{"compound": "Cd2Mg4S5O", "space_group": "#8", "method": "DFT (PBEsol)", "longitudinal sound velocity vl (polycrystalline) [km s⁻¹]": 5.148, "aggregate shear-wave velocity VS [km s⁻¹]": 2.380, "Debye temperature from elastic constants [K]": 288.6}